First-principles data

[CCSD(T)//ωB97X-D3(BJ)] ionizing collision of an electron with a free CH2FBr molecule producing CH2F + Br⁺ + 2e: thermochemical threshold energy at 0 K = 14.57 eV
[r2SCAN+rVV10] MFM capacitor of tetragonal (P4mm) KNbO3 (001) with its TiN(001) top and bottom electrodes shorted, 17 cation planes thick, ending in NbO2, rock-salt TiN strained to fit the film, abrupt single-domain model (remark: not checked against measurements; the electrode is strained by up to 6.0%; sensitive to the k-mesh; carriers spilled into the film in r2SCAN+rVV10, so barriers and fields reflect a pinned band edge, not the interface): electric displacement field in the film's middle = 32.5 μC/cm²
[r²SCAN] wurtzite GaN with Be on 16.7% of the cation sites and Ti on 16.7% of the cation sites, stress-free, one quasi-random Ga32Be8Ti8N48 cell (remark: not checked against measurements): electromechanical coupling kt² = 3.0 %
[HSE] α-quartz SiO2 (space group P3221), vacancy–zirconium complex (V_{O}–Zr_{Si}), charge +1, spin 1/2, about C1 symmetry, nucleus: Si with 3 O at 1.58 to 1.59 Å, with the most spin (remark: this charge is never the stable one; the isotropic part lacks core polarization): isotropic ²⁹Si hyperfine coupling a = -378 MHz, axial ²⁹Si hyperfine coupling b (A∥ = a + 2b) = -31.8 MHz
[harmonic transition-state theory on optB88-vdW//rev-vdW-DF2] Ti(CH3)Cl3* + SiCl3* → Ti(CH3)Cl2* + SiCl4* on C54-TiSi2(111) (Si termination) (remark: the same calculation in rev-vdW-DF2 missed its lab check on barriers; a pose that displaces a surface atom is lower; only an estimate, as no saddle converged): log10 of the backward rate constant in s⁻¹ (300 °C, per site at unit coverages) = 9.5
[GGA-PBEsol] polar orthorhombic (Pca21) Hf0.5Zr0.5O2 with Ti on 9.38% of the cation sites, stress-free, one quasi-random Zr15Hf14Ti3O64 cell, lowest unconstrained path found for polarization reversal in 32 formula units (remark: not checked against measurements; may be too low; the saddle is unconfirmed): switching barrier = 32.8 meV per formula unit
[PBEsol + dilute-defect thermodynamics] intermetallic Os2Al3 (space group I4/mmm), antisite–interstitial pair (Os_Al + Al_i), lowest such form found (remark: not checked against measurements; uses lower magnetic states in which it wasn't relaxed): effective (Arrhenius) formation energy at 300 °C (stoichiometric crystal) = 6.37 eV, effective (Arrhenius) formation energy at 300 °C (0.2 at.% excess Al) = 7.19 eV, effective (Arrhenius) formation energy at 300 °C (0.2 at.% excess Os) = 5.56 eV
[LAK on r2SCAN geometries] amorphous Ga-Zn mixed oxide with a molar Ga-to-Zn ratio of 1:5, O atom (bonded to 1 Ga and 3 Zn; 2.90 Å from the defect) at an O vacancy holding one H (charge +1; as H on metal; the missing O was bonded to 4 Zn; nearest metals Zn at 1.7 Å, Zn at 2.1 Å, Zn at 2.7 Å, Zn at 2.7 Å and Ga at 3.2 Å) (remark: such values missed their lab check; a learned potential made the glass): quadrupole coupling C_Q of ¹⁷O = 2.17 MHz
[HSE06 (relaxed in HSE06)] Cl on O's site in amorphous InGaZnO4, at an O site originally bonded to Ga at 1.86 Å, Zn at 1.97 Å, In at 2.21 Å, Fermi level at the conduction band minimum, against ½Cl2 and ½O2 (remark: a learned potential made the glass; not checked against measurements; one site in one model; includes a lasting rearrangement of the glass): formation energy (charge -1) = 3.52 eV
[r²SCAN] S in the Mo Σ17 (530)[001] symmetric tilt GB (bcc), most stable site, one solute atom per 0.87 nm²: shortest S-Mo distance from the solute = 2.26 Å, Bader charge of the S solute = -1.32 e, Voronoi volume of the S solute = 12.2 Å³
[rev-vdW-DF2//r2SCAN+rVV10] clean TiN(100), reaction MoCl5 → MoCl4* + Cl* at a full inhibitor layer of acetic acid (bound by AcOH → C2H3O2* + ½ H2; 5.6 per nm²), 1.78 nm² cell (remark: not checked against measurements; from a constrained structure, not a true saddle; the adsorbed precursor is ionized, so this holds only at about one per cell): activation barrier (from the adsorbed state) = 2.49 eV
[r2SCAN+rVV10] Y/Ta co-doped tetragonal Hf0.5Zr0.5O2 (P42/nmc) with 12.5% Y and 12.5% Ta on the cation sites, stress-free, one quasi-random Hf12Zr12Y4Ta4O64 cell (remark: not checked against measurements): mean optical permittivity = 4.88
[r²SCAN] TiSi (titanium silicide) (space group Pnma), C bound to the Ti vacancy, C next to 2 Si and 3 Ti, including the vacancy's formation, C taken from diamond, removed Ti referred to the pure element (remark: not checked against measurements): solution energy (without zero-point energy) = 4.57 eV
[ωB97X-D3(BJ)] gaseous GeHF3⁺, doublet, cation of: trifluorogermane: Hirshfeld charge on the Ge atom = 0.98 e, Hirshfeld charge on the H atom = 0.28 e, Hirshfeld charge on each F atom = -0.08 e, Hirshfeld spin population on the Ge atom = 0.20, Hirshfeld spin population on the H atom = 0.63, Hirshfeld spin population on each F atom = 0.06
[r2SCAN+SOC] delafossite CoPdO2, r2SCAN structure: mean Fermi velocity = 6.75 ×10⁵ m/s
[PBEsol (partly with r2SCAN force constants) + T-matrix and Boltzmann transport] c-In2O3, lanthanum substituting for indium (La_{In}), C2-symmetric In site, neutral, 1e20 defects/cm³ (remark: the same calculation in r2SCAN missed its lab check): mean phonon-defect scattering rate from the mass change alone (0.5 THz) = 0.00076 ns⁻¹, mean phonon-defect scattering rate from the mass change alone (1 THz) = 0.013 ns⁻¹, mean phonon-defect scattering rate from the mass change alone (1.5 THz) = 0.074 ns⁻¹, mean phonon-defect scattering rate from the mass change alone (2 THz) = 0.30 ns⁻¹, mean phonon-defect scattering rate from the mass change alone (3 THz) = 2.6 ns⁻¹, mean phonon-defect scattering rate from the mass change alone (4 THz) = 4.8 ns⁻¹
[ωB97M-V/SMD//B3LYP-D4] Si–C bond cleavage in the low-k organosilicate cluster model Si(OH)3–CH3 by two HF molecules in aqueous solution, 3 further explicit waters, etchant at 1 mol/L, its parts already together, associative path (remark: this method missed its lab check; the change with temperature is unreliable): Gibbs energy barrier at 80 °C (largest rise from the reactants or any minimum reached first) = 179.5 kJ/mol, log10 of the Eyring rate per bond in s⁻¹ (80 °C, 1 mol/L of preassociated etchant) = -13.7
[RPBE] Al (space group Fm-3m), in tension along [210], other stresses relaxed (remark: the same calculation in r2SCAN missed its lab check): ideal tensile strength (first peak of the true stress) = 5.01 GPa
[ωB97M-V//ωB97X-D3(BJ)] gas-phase dissociative electron attachment e⁻ + SiMe2(OEt) → SiMe(OEt) + CH3⁻ (remark: not checked against measurements): thermochemical threshold energy at 0 K = 2.02 eV
[RPBE//rev-vdW-DF2] atomic C adlayer on Al-terminated Al3Ta(110), 1.4 nm² cell (remark: not checked against measurements): mean formation energy per adsorbate (0.7 per nm², against CH4(g) and H2(g)) = 2.93 eV
[PBEsol on HSE06 geometries] monoclinic HfO2 (space group P21/c), chromium substituting for hafnium (Cr_{Hf}), charge -2, spin 2, about C1 symmetry, nucleus: O with 2 Hf at 1.99 to 2.07 Å and 1 Cr at 2.00 Å, 2.0 Å from the atom with the most spin: isotropic ¹⁷O hyperfine coupling a = 3.10 MHz, axial ¹⁷O hyperfine coupling b (A∥ = a + 2b) = 0.50 MHz, net spin on the atom (in its Voronoi cell) = 0.033 electrons
[PBE0-D3(BJ)//ωB97X-D3(BJ)] dissociative electron ionisation of an isolated HfF3Cl molecule into HfF2Cl⁺, atomic fluorine and 2 outgoing electrons (remark: not checked against measurements): thermochemical threshold energy at 0 K = 14.70 eV
[scalar-relativistic ωB97M-V] isolated neutral B–I atom pair, lowest electronic state found, relative to the separate atoms (remark: not checked against measurements; the basis may hold a barely bound electron too tightly): interaction energy (0.15 Å apart) = 8752.4 eV
[transition-state theory on optB88-vdW//r2SCAN+rVV10] clean W(110) surface, MoCl5 adsorbed on a full inhibitor layer of butyl(dimethylamino)dimethylsilane (bound by SiMe2(nBu)(NMe2) → SiC8H20N* + ½ H2; 2.0 per nm²), less one molecule per cell,, 1.48 nm² cell (remark: not checked against measurements; its electronic state is in doubt; with estimated vibrations): Arrhenius activation energy of molecular desorption (400 °C) = 6.13 eV, log10 of the rate constant of molecular desorption in s⁻¹ (250 °C) = -40.4, log10 of the rate constant of molecular desorption in s⁻¹ (400 °C) = -27.2, log10 of the rate constant of molecular desorption in s⁻¹ (550 °C) = -18.9